Computed values

compound, symmetry, method, result
Y3RuSb4, Pbcm, r2SCAN+rVV10, net magnetization 0.00 μB per atom
HfWN3, Pnma, r²SCAN, heat of formation -1.07 eV per atom
Mn2TiWO6, P1, HSE, calculated band-gap energy 1.66 eV
SrInRhO4, Pmc21, r²SCAN, net magnetization 0.00 μB per atom
BaSr3Pt5, Pbcm, r²SCAN, heat of formation -0.92 eV per atom
MgTa2Mn, I4/mmm, r²SCAN, heat of formation 0.25 eV per atom
MnFe4, Fmmm, r²SCAN, shear modulus of elasticity 47 GPa; E 123 GPa
Ta2CuB2, C2/m, r²SCAN, heat of formation -0.67 eV per atom
Ti2WO7, C2/m, r2SCAN+rVV10, cell volume per atom 12.5 Å^3/atom
Sc2Re, R-3m, r²SCAN, site magnetic moment (max.) 0.34 μB; magnetisation μ_0M 0.17 T; magnitude of the spin polarization at the Fermi level 6 %; energy by which FM order is favored over the best competing order 5 meV per magnetic atom
BaGeSb2, I-42d, r²SCAN, ρ 5.40 g cm⁻³; E_hull (compound itself excluded from the hull) 141 meV atom⁻¹; E_coh 3.28 eV per atom; density of states at the Fermi level 0.12 per eV per atom
FeRu2B, P-6m2, r²SCAN, heat of formation -0.05 eV per atom